Simulation summary

Formula; Symmetry; Functional; Bulk modulus [GPa]
MgTe; Fm-3m; PBEsol; 50
fluorite-type lutetium dihydride; Fm-3m; PBEsol; 98
GaAlSb2; P-4m2; PBEsol; 53
CdHgS2; P-4m2; PBEsol; 61